Simulation summary

Formula	System	Method	Remark	Passivation reaction energy (negative if exothermic) exchanging atoms with Br2 molecules (Fermi level at mid-gap of 4H-SiC) [eV]	Passivation reaction energy (negative if exothermic) from HBr, releasing 1/2 H2 (Fermi level at mid-gap of 4H-SiC) [eV]
complex of added bromine and a trivalent carbon center (back-bonded to three Si) near the interface in SiO2-covered polar-face 4H-SiC	distance from interface 2 1.0 Å, within 4H-SiC, (000-1) C-face in contact with SiO2	HISS	one site in one model; the site was built around H, so may be tight; a lower structure may be missing; not checked against measurements	0.54	1.10